First-principles data

Ti₃AlC(001)/m-HfO₂(001)/Ti₃AlC(001) stack, added O atom (bonded to 1 Al at 1.86 Å and 2 Hf at 2.02 to 2.20 Å; 1.9 Å into the monoclinic HfO2(001) from the electrode's outer plane) at interstitial O (1.9 Å into the monoclinic HfO2(001) from the electrode's outer plane) in a stack / r2SCAN ΔSCF (remark: atoms' shifts narrowly missed their lab check; one small model of the interface; the stack's own moments are left out; the shift's zero is unsure by a few tenths of an eV) / O 1s CLS vs. the average BE 3–5.5 Å from the metal in defect-free m-HfO₂(001): -0.85 eV
amorphous SiO2 between Ru(0001) electrodes with 1.1 more O per nm², O atom (bonded to 1 Si at 1.62 Å and 1 Ru at 1.98 Å with an angle of 117°; 3.2 Å from the defect's centre; 1.9 Å into the amorphous SiO2 from the electrode's outer plane) at Si on Ru's site (in the electrode's outer plane) in a stack / r2SCAN ΔSCF (remark: atoms' shifts narrowly missed their lab check; one small model of the interface) / O 1s core-level shift relative to the same atom in the defect-free structure: -0.98 eV
SiO₂(101) (α-cristobalite, single SiOH: 4.9 nm⁻²), O atom (in C4H11HfO2; bonded to C and Hf; one of 2 alike) of the adsorbed product of the step O-Hf(OEt)3* → O-HfH(OEt)2* + MeCH=O (earlier: Hf(OEt)4 monomer binds at O-H and loses OEt as EtOH), adsorption density 0.61 nm⁻² / r2SCAN ΔSCF on r2SCAN+rVV10 geometries (remark: not checked against measurements; the product may have lower forms) / core-level O 1s binding-energy shift (relative to O bonded to C and Hf in gaseous Hf(OEt)4, a mean over 4 such atoms): 0.21 eV / initial-state part of the O 1s shift (relative to O bonded to C and Hf in gaseous Hf(OEt)4, a mean over 4 such atoms): 0.76 eV / final-state (screening) part of the O 1s shift (relative to O bonded to C and Hf in gaseous Hf(OEt)4, a mean over 4 such atoms): -0.55 eV
a-InZnO (In:Zn = 5:1), O atom (of a hydroxyl; neighbours In at 2.23 Å (which has 5 O), In at 2.23 Å (5 O), In at 2.27 Å (6 O); H at 0.988 Å; 0.99 Å from the defect) at interstitial H (charge +1; as a hydroxyl; nearest metals In at 2.6 Å, In at 2.8 Å, In at 2.9 Å, In at 2.9 Å and In at 3.1 Å) / LAK ΔSCF on r2SCAN geometries (remark: a learned potential made the glass; without the cell's charged background, about 0.2 eV higher per unit of positive charge) / O 1s XPS binding energy shift vs. the mean over O atoms in the defect-free film: 2.08 eV
amorphous SiO2 on amorphous InGaZnO4 (model 2), O atom (bonded to 3 Si at 1.77 to 1.78 Å; 2.0 Å from the defect's centre; 5.9 Å into the amorphous SiO2 from the interface) at an O vacancy (charge +2; 5.7 Å into the amorphous SiO2 from the interface) in a stack / r2SCAN ΔSCF on HSE06 geometries (remark: atoms' shifts narrowly missed their lab check; one small model of the interface; atoms move off their sites; includes this model's interface dipole) / ΔBE(O 1s) vs. the interior mean of defect-free amorphous InGaZnO₄: 5.00 eV
film of ZrO₂ on SiO₂-covered Si(001), O atom (bonded to 2 Si at 1.59 to 1.67 Å with an angle of 138°; 1.6 Å from the defect's centre; 0.1 Å into the Si from the Si/SiO2 interface at the channel's lower face) at a Si dangling bond (backed by two Si and one O) (charge +1; 1.0 Å into the Si from the Si/SiO2 interface at the channel's lower face) in a stack / HSE06 ΔSCF (remark: atoms' shifts narrowly missed their lab check; one small model of the interface) / O 1s core-level shift relative to the same atom in the defect-free structure: 0.72 eV
Si0.5Ge0.5(100)-(2×1), with one Cl on each dimer atom, O atom (bonded to 2 Si of the surface) of reacted N2O (split into N2 (with no bond to the surface) and O (on Si)), coverage 0.82 per nm² / HSE06 ΔSCF on r2SCAN+rVV10 geometries (remark: not checked against measurements; one random arrangement of the alloy; other products may be lower) / ΔBE(O 1s) vs. O bonded to N in N₂O(g): -4.56 eV
a-InGaO (In:Ga = 2:1), O atom (neighbours Ga at 1.98 Å (which has 4 O), Ga at 2.16 Å (6 O), In at 2.19 Å (6 O), In at 2.24 Å (5 O); 2.29 Å from the defect) at an O vacancy holding one H (charge +1; as H on metal; the missing O was bonded to 1 In and 2 Ga; nearest metals Ga at 1.8 Å, Ga at 2.0 Å, In at 2.6 Å, In at 3.3 Å and In at 3.3 Å) / HSE06 ΔSCF on r2SCAN geometries (remark: not checked against measurements; a learned potential made the glass; without the cell's charged background, about 0.2 eV higher per unit of positive charge) / O 1s XPS binding energy shift vs. the mean over O atoms in the defect-free film: 0.46 eV